Within r2SCAN+rVV10 shifted to the HSE06 gap, Cs$_2$AgLuCl$_6$ (Fm$\bar{3}$m) is found to have an onset of direct absorption at 10 per μm of 6.10 eV, a direct absorption at 589 nm of 0.00 per μm and an efficiency of an ideal solar cell 0.5 μm thick by direct absorption of 0.0 %.

Within r2SCAN+U shifted to the HSE06 gap, CaV$_4$O$_6$ (P2$_1$/m) is found to have an onset of direct absorption at 10 per μm of 0.78 eV and an efficiency of an ideal solar cell 0.5 μm thick by direct absorption of 12.1 %.

Within r2SCAN shifted to the HSE06 gap, Li9NS3 (Pm-3m) is found to have an onset of direct absorption at 10 per μm of 5.03 eV, a direct absorption at 589 nm of 0.00 per μm and an efficiency of an ideal solar cell 0.5 μm thick by direct absorption of 0.7 %.

Within r2SCAN shifted to the HSE06 gap, Ce$_3$ThO$_8$ (Pm$\bar{3}$m) is found to have an onset of direct absorption at 10 per μm of 3.77 eV, a direct absorption at 589 nm of 0.00 per μm and an efficiency of an ideal solar cell 0.5 μm thick by direct absorption of 0.8 %.

Within r2SCAN+U shifted to the HSE06 gap, Ba$_3$Fe$_2$O$_5$Br$_2$ (I2$_1$3) is found to have an onset of direct absorption at 10 per μm of 4.55 eV, a direct absorption at 589 nm of 0.00 per μm and an efficiency of an ideal solar cell 0.5 μm thick by direct absorption of 0.0 %.

Na$_2$Cl$_3$F$_6$ (C2/c) was studied in r2SCAN shifted to the HSE06 gap, where its onset of direct absorption at 10 per μm equals 0.36 eV and its efficiency of an ideal solar cell 0.5 μm thick by direct absorption equals 5.5 %.

Ra$_2$CaSeO$_6$ (Fm$\bar{3}$m) was studied in r2SCAN shifted to the HSE06 gap, where its onset of direct absorption at 10 per μm equals 5.08 eV, its direct absorption at 589 nm equals 0.00 per μm and its efficiency of an ideal solar cell 0.5 μm thick by direct absorption equals 0.0 %.

ordered Mg$_{0.75}$Zn$_{0.25}$Te (P$\bar{4}$3m) was studied in r2SCAN+rVV10 shifted to the HSE06 gap, where its onset of direct absorption at 10 per μm equals 3.65 eV, its direct absorption at 589 nm equals 0.00 per μm and its efficiency of an ideal solar cell 0.5 μm thick by direct absorption equals 6.1 %.

Within r2SCAN shifted to the HSE06 gap, Na$_6$(SO$_4$)$_2$IF (Fm$\bar{3}$m) is found to have an onset of direct absorption at 10 per μm of 8.06 eV, a direct absorption at 589 nm of 0.00 per μm and an efficiency of an ideal solar cell 0.5 μm thick by direct absorption of 0.0 %.

Within r2SCAN shifted to the HSE06 gap with spin–orbit coupling, Cs2LiBiBr6 (Fm-3m) is found to have an onset of direct absorption at 10 per μm of 3.26 eV, a direct absorption at 589 nm of 0.00 per μm and an efficiency of an ideal solar cell 0.5 μm thick by direct absorption of 3.2 %.

Na$_2$PtH$_6$ (Fm$\bar{3}$m) was studied in r2SCAN shifted to the HSE06 gap, where its onset of direct absorption at 10 per μm equals 5.51 eV, its direct absorption at 589 nm equals 0.00 per μm and its efficiency of an ideal solar cell 0.5 μm thick by direct absorption equals 0.0 %.

Within r2SCAN shifted to the HSE06 gap, Ba8CaB6N12 (Pm-3m) is found to have an onset of direct absorption at 10 per μm of 3.98 eV, a direct absorption at 589 nm of 0.00 per μm and an efficiency of an ideal solar cell 0.5 μm thick by direct absorption of 0.5 %.